DFT results

| compound | symmetry | theory | L* (CIELAB colour) | CIELAB red-green coordinate a* | CIE b* | C* |
|---|---|---|---|---|---|---|
| Pd2MnIn | Fm-3m | DFT (r2SCAN) | 73 | 6 | 6 | 9 |
| CaAu4Ga2 | I4/mmm | DFT (r2SCAN) | 89 | -2 | 6 | 6 |